Simulation summary

We ran PBE+D3(BJ) on ZrCl4 (P2/c) (remark: doubtful) and found that its mean distance to the nearest neighbour is 2.395 Å.

When AsGa2Al3N6 (Cm) (on the lattice of InGa2Al3N6) is calculated with GGA-PBEsol (remark: doubtful: a control may not isolate what it is meant to, or may not be quite as described), the mean distance to the nearest neighbour is 1.897 Å and the mean distance from the As site to its 4 nearest neighbours is 2.085 Å.

When Ba2BiTaO6 (Pmm2) (+4.5% biaxial strain in the (001) plane, other dimensions held) is calculated with GGA-PBE, the mean distance to the nearest neighbour is 2.147 Å, the shortest distance from Bi to its first shell of neighbours is 2.146 Å and the longest distance from Bi to its first shell of neighbours is 2.580 Å.

When Mg<sub>3</sub>ZnGe<sub>2</sub>O<sub>8</sub> (R-3m, No. 166) (lattice parameters set to Mg<sub>3</sub>ZnSi<sub>2</sub>O<sub>8</sub> values) is calculated with GGA-PBEsol, the mean distance to the nearest neighbour is 1.842 Å and the mean distance from the Ge site to its 4 nearest neighbours is 1.772 Å.

We ran PBE+D3(BJ) on ZrMoS<sub>4</sub> (P-6m2, No. 187) (-2.4% biaxial (0001) strain at constant perpendicular cell length) and found that its mean distance to the nearest neighbour is 2.464 Å, its shortest distance from Zr to its first shell of neighbours is 2.506 Å and its longest distance from Zr to its first shell of neighbours is 2.506 Å.

We ran GGA-PBE on Ti<sub>3</sub>NbC<sub>4</sub> (R-3m, No. 166) (lattice parameters set to Zr<sub>3</sub>NbC<sub>4</sub> values) and found that its mean distance to the nearest neighbour is 2.313 Å and its mean distance from the Ti site to its 6 nearest neighbours is 2.325 Å.

When BaGeCO (P3m1, No. 156) (lattice parameters set to PbGeCO values) is calculated with r²SCAN, the mean distance to the nearest neighbour is 2.057 Å and the mean distance from the Ba site to its 4 nearest neighbours is 2.435 Å.

When MoSiC<sub>2</sub> (P3m1, No. 156) (+1.5% biaxial (0001) strain at constant perpendicular cell length) is calculated with r²SCAN, the mean distance to the nearest neighbour is 1.950 Å, the shortest distance from Mo to its first shell of neighbours is 1.992 Å and the longest distance from Mo to its first shell of neighbours is 2.142 Å.

We ran GGA-PBEsol on 14H-silicon carbide (+3% biaxial (10-10) strain at constant perpendicular cell length) and found that its mean distance to the nearest neighbour is 1.909 Å, its shortest distance from Si to its first shell of neighbours is 1.909 Å and its longest distance from Si to its first shell of neighbours is 1.949 Å.

When a sheet of NiBr2 is calculated with GGA-PBE, the mean distance to the nearest neighbour is 2.552 Å, the height between the outermost atoms is 2.813 Å, the lattice constant a is 3.689 Å and the mean distance from the Br site to its 3 nearest neighbours is 2.552 Å.

We ran GGA-PBEsol on rubidium aluminate (RbAlO<sub>2</sub>) (Fd-3m, No. 227) (+1.6% biaxial (111) strain at constant perpendicular cell length) and found that its mean distance to the nearest neighbour is 2.160 Å, its shortest distance from Al to its first shell of neighbours is 1.756 Å and its longest distance from Al to its first shell of neighbours is 1.771 Å.

When SnSiGe<sub>2</sub> (P-4m2, No. 115) (under uniaxial strain of +3.6% in the [001] direction, other dimensions fixed) is calculated with GGA-PBE, the mean distance to the nearest neighbour is 2.564 Å, the shortest distance from Sn to its first shell of neighbours is 2.670 Å and the longest distance from Sn to its first shell of neighbours is 2.684 Å.